| Crystal | System | Functional | Remark | Result |
|---|---|---|---|---|
| amorphous In-Zn-O with In:Zn = 1:2 | Zn atom (bonded to 4 O; 3.32 Å from the defect) at an O vacancy holding one H (charge -1; as H on metal; the missing O was bonded to 4 Zn; nearest metals Zn at 1.7 Å, Zn at 1.7 Å, Zn at 1.9 Å, Zn at 2.3 Å and Zn at 3.2 Å) | HSE06 on r2SCAN geometries | such values missed their lab check; a learned potential made the glass; it may ionize in a larger cell; metals trap two of the electrons, and in HSE06 such forms are almost never as stable as charge +1; the sign means little, as η is near 1 | ⁶⁷Zn NQCC (C_Q) -27.8 MHz |
| amorphous In-Zn-O with In:Zn = 2:1 | Zn atom (bonded to 5 O; 3.59 Å from the defect) at interstitial H (charge -1; as H on metal; nearest metals Zn at 1.7 Å, In at 1.9 Å, In at 2.7 Å, In at 3.1 Å and In at 3.2 Å) | r2SCAN | such values missed their lab check; a learned potential made the glass; usually not the lowest form at this charge | ⁶⁷Zn NQCC (C_Q) 12.1 MHz; quadrupolar asymmetry 0.50 |
| In-Ga-Zn oxide (amorphous, 1:3:6 metal atomic ratio) | Zn atom (bonded to 4 O; 2.84 Å from the defect) at interstitial H (charge +1; as a hydroxyl; nearest metals Zn at 2.3 Å, Zn at 2.4 Å, Zn at 2.5 Å, Ga at 2.8 Å and Zn at 2.8 Å) | LAK on r2SCAN geometries | such values missed their lab check; a learned potential made the glass | ⁶⁷Zn NQCC (C_Q) -17.2 MHz |
| amorphous Ga-Zn-O with Ga:Zn = 1:5 | Zn atom (bonded to 5 O at 1.96 to 2.37 Å), pristine, quenched model 3 | LAK on r2SCAN geometries | such values missed their lab check; a learned potential made the glass | ⁶⁷Zn NQCC (C_Q) -10.6 MHz |